DFT results

Calculations on defect chalcopyrite MnGa2Se4 with r2SCAN+rVV10 yield a density of 4.92 g/cm³, a decomposition energy ΔEd (compound minus competing phases) of -10 meV/atom and a cohesion energy of 3.68 eV/atom.
Calculations on trigonal NaCu(CN)2 (space group P3m1) with HSE06 yield a calculated band-gap energy of 3.2 eV.
Calculations on monoclinic GdCuAs2 (space group P21/m) with r²SCAN yield a highest magnetic moment on any atom of 7.04 Bohr magnetons, a magnetic polarization J of 0.00 T, an unsigned degree of spin polarisation at EF of 0.0 % and a magnetic energy difference ΔE = E_other − EFM (lowest-energy other order) of -6.4 meV per magnetic atom.
With r²SCAN, we obtain for monoclinic MgZnSbN3 (space group Cc) a density of 5.31 g/cm³ and a cohesion energy of 3.60 eV/atom.
With r²SCAN, we obtain for Hf3Co2In4 (space group P-6) a heat of formation of -0.2 eV/atom.
With r²SCAN, we obtain for tetragonal Li2TlFeO4 (space group I-42m) a modulus of rigidity of 29 GPa and an elastic modulus of 77 GPa.
With r²SCAN, we obtain for K2HfCl6 (space group R-3) an atomic volume of 28 Å³/atom.
With PBE, we obtain for tetragonal La3Mg (space group P4/mmm) a modulus of rigidity of 18 GPa and an elastic modulus of 44 GPa.